Computed values

Calculations on a Ga atom (bonded to 4 O at 1.83 to 1.88 Å) in amorphous indium gallium zinc oxide with an atomic ratio of In:Ga:Zn = 5:1:3 (melt-quench model no. 3, without defects) with DFT (r2SCAN) (remark: such values missed their lab check; a learned potential made the glass) yield a ⁷¹Ga quadrupole coupling constant (C_Q) of 6.1 MHz and a η (EFG) of 0.43.
Calculations on a Ga atom (neighbours O at 1.86, 1.87, 1.90, 1.95 and 2.17 Å; nearest metal In at 3.04 Å; 2.59 Å from the defect) at interstitial H (charge +1; as a hydroxyl; nearest metals Ga at 2.4 Å, Ga at 2.6 Å, Zn at 2.6 Å, Zn at 2.9 Å and Ga at 3.0 Å) in low-density non-crystalline InGaZnO4 (mass density 5.53 g/cm³) with HSE06 on r2SCAN geometries (remark: such values missed their lab check; a learned potential made the glass) yield a ⁷¹Ga quadrupole coupling constant (C_Q) of 30.0 MHz and a η (EFG) of 0.07.
With HSE06 on r2SCAN geometries, we obtain for a Ga atom (bonded to 4 O; to 5 O without the defect; 3.65 Å from the defect) at an O vacancy holding one H (charge +1; as H on metal; the missing O was bonded to 3 Ga; nearest metals Ga at 1.8 Å, Ga at 2.0 Å, Ga at 2.0 Å, Zn at 3.2 Å and Ga at 3.4 Å) in a-Ga-Zn-O (cation ratio Ga:Zn = 5:1) (remark: such values missed their lab check; a learned potential made the glass; includes a lasting rearrangement of the glass; the sign means little, as η is near 1) a ⁷¹Ga quadrupole coupling constant (C_Q) of -14.3 MHz.
With DFT (r2SCAN), we obtain for a Ga atom (neighbours O at 1.87, 1.88 and 1.92 Å; H at 1.59 Å; nearest metal Zn at 2.85 Å; 1.59 Å from the defect) at an O vacancy holding two H (charge +2; as one H on metal and a hydroxyl; the missing O was bonded to 1 Ga and 3 Zn; nearest metals Ga at 1.7 Å, Zn at 2.1 Å, Zn at 2.2 Å, Zn at 2.7 Å and Ga at 3.0 Å) in amorphous indium gallium zinc oxide with an atomic ratio of In:Ga:Zn = 1:3:2 (remark: such values missed their lab check; a learned potential made the glass; includes a lasting rearrangement of the glass) a ⁷¹Ga quadrupole coupling constant (C_Q) of -10.5 MHz and a η (EFG) of 0.60.
With DFT (r2SCAN), we obtain for a Ga atom (neighbours O at 1.85, 1.86 and 1.86 Å; H at 1.61 Å; nearest metal Ga at 3.08 Å; 1.61 Å from the defect) at an O vacancy holding one H (charge +1; as H on metal; the missing O was bonded to 1 In, 2 Ga and 1 Zn; nearest metals Ga at 2.0 Å, Ga at 2.2 Å, Zn at 2.2 Å, In at 2.6 Å and Ga at 2.9 Å) in amorphous In-Ga-Zn oxide (In:Ga:Zn = 2:3:1) (remark: such values missed their lab check; a learned potential made the glass; includes a lasting rearrangement of the glass) a ⁷¹Ga quadrupole coupling constant (C_Q) of 22.4 MHz and a η (EFG) of 0.47.
Calculations on a Ga atom (bonded to 4 O; 3.90 Å from the defect) at interstitial H (charge -1; as a hydroxyl; nearest metals Ga at 2.4 Å, Ga at 2.5 Å, Ga at 2.5 Å, Ga at 2.6 Å and Ga at 2.9 Å) in amorphous Ga2O3 with LAK on r2SCAN geometries (remark: such values missed their lab check; a learned potential made the glass; metals trap two of the electrons, and in HSE06 such forms are almost never as stable as charge +1) yield a ⁷¹Ga quadrupole coupling constant (C_Q) of 32.5 MHz.
With DFT (r2SCAN), we obtain for a Ga atom (bonded to 5 O; 2.50 Å from the defect) at an O vacancy (charge 0; the missing O was bonded to 1 In, 1 Ga and 2 Zn; nearest metals Zn at 1.6 Å, In at 1.9 Å, Zn at 2.3 Å, Ga at 2.5 Å and Zn at 3.2 Å) in amorphous indium gallium zinc oxide with an atomic ratio of In:Ga:Zn = 1:1:2 (remark: such values missed their lab check; a learned potential made the glass; it may ionize in a larger cell; includes a lasting rearrangement of the glass) a ⁷¹Ga quadrupole coupling constant (C_Q) of 24.7 MHz and a η (EFG) of 0.79.
Calculations on a Ga atom (bonded to 4 O; 3.62 Å from the defect) at an O vacancy (charge +2; the missing O was bonded to 1 In and 2 Ga; nearest metals In at 2.2 Å, Ga at 2.7 Å, Ga at 2.8 Å, In at 3.3 Å and Ga at 3.5 Å) in amorphous In-Ga-Zn oxide (In:Ga:Zn = 1:4:1) with HSE06 on r2SCAN geometries (remark: such values missed their lab check; a learned potential made the glass) yield a ⁷¹Ga quadrupole coupling constant (C_Q) of 14.8 MHz.
Calculations on a Ga atom (bonded to 5 O at 1.91 to 1.98 Å) in amorphous indium gallium zinc oxide with an atomic ratio of In:Ga:Zn = 2:2:1 (melt-quench model no. 4, without defects) with LAK on r2SCAN geometries (remark: such values missed their lab check; a learned potential made the glass) yield a ⁷¹Ga quadrupole coupling constant (C_Q) of -14.7 MHz.
With HSE06 on r2SCAN geometries, we obtain for a Ga atom (bonded to 5 O; 3.24 Å from the defect) at an O vacancy holding one H (charge -1; as H on metal; the missing O was bonded to 3 In and 1 Ga; nearest metals In at 2.0 Å, Ga at 2.1 Å, In at 2.2 Å, In at 2.4 Å and Ga at 3.2 Å) in amorphous In-Ga oxide (In:Ga = 1:1) (remark: such values missed their lab check; a learned potential made the glass; it may ionize in a larger cell; metals trap two of the electrons, and in HSE06 such forms are almost never as stable as charge +1) a ⁷¹Ga quadrupole coupling constant (C_Q) of -13.8 MHz.
With LAK on r2SCAN geometries, we obtain for a Ga atom (bonded to 4 O; 3.39 Å from the defect) at an O vacancy holding one H (charge -1; as H on metal; the missing O was bonded to 2 In and 1 Ga; nearest metals In at 2.0 Å, In at 2.0 Å, In at 3.4 Å, In at 3.4 Å and In at 3.5 Å) in a-In-Ga-O (cation ratio In:Ga = 3:1) (remark: such values missed their lab check; a learned potential made the glass; metals trap two of the electrons, and in HSE06 such forms are almost never as stable as charge +1; the sign means little, as η is near 1) a ⁷¹Ga quadrupole coupling constant (C_Q) of -9.6 MHz.
With LAK on r2SCAN geometries, we obtain for a Ga atom (bonded to 4 O; to 5 O without the defect; 2.25 Å from the defect) at an O vacancy (charge +2; the missing O was bonded to 3 Ga; nearest metals Ga at 2.0 Å, Ga at 2.1 Å, Ga at 2.2 Å, Zn at 2.7 Å and Zn at 3.1 Å) in amorphous indium gallium zinc oxide with an atomic ratio of In:Ga:Zn = 1:2:1 (remark: such values missed their lab check; a learned potential made the glass) a ⁷¹Ga quadrupole coupling constant (C_Q) of 25.5 MHz.
With LAK on r2SCAN geometries, we obtain for a Ga atom (bonded to 4 O; 3.97 Å from the defect) at an O vacancy (charge 0; the missing O was bonded to 1 In, 1 Ga and 1 Zn; nearest metals Ga at 1.4 Å, Zn at 1.5 Å, In at 2.8 Å, Ga at 3.3 Å and Zn at 3.5 Å) in amorphous indium gallium zinc oxide with an atomic ratio of In:Ga:Zn = 1:1:4 (remark: such values missed their lab check; a learned potential made the glass) a ⁷¹Ga quadrupole coupling constant (C_Q) of 13.2 MHz.
Calculations on a Ga atom (bonded to 4 O; 3.42 Å from the defect) at an O vacancy (charge 0; the missing O was bonded to 2 Ga and 1 Zn; nearest metals Ga at 1.3 Å, Ga at 1.7 Å, Zn at 2.3 Å, Ga at 3.1 Å and Zn at 3.1 Å) in amorphous indium gallium zinc oxide with an atomic ratio of In:Ga:Zn = 1:3:6 with HSE06 on r2SCAN geometries (remark: such values missed their lab check; a learned potential made the glass) yield a ⁷¹Ga quadrupole coupling constant (C_Q) of -12.3 MHz.
Calculations on a Ga atom (bonded to 4 O; 3.58 Å from the defect) at interstitial H (charge -1; as a hydroxyl; nearest metals Zn at 2.3 Å, Zn at 2.3 Å, Zn at 2.5 Å, In at 2.7 Å and In at 3.1 Å) in amorphous indium gallium zinc oxide with an atomic ratio of In:Ga:Zn = 4:2:3 with HSE06 on r2SCAN geometries (remark: such values missed their lab check; a learned potential made the glass; it may ionize in a larger cell; metals trap two of the electrons, and in HSE06 such forms are almost never as stable as charge +1; the sign means little, as η is near 1) yield a ⁷¹Ga quadrupole coupling constant (C_Q) of 15.9 MHz.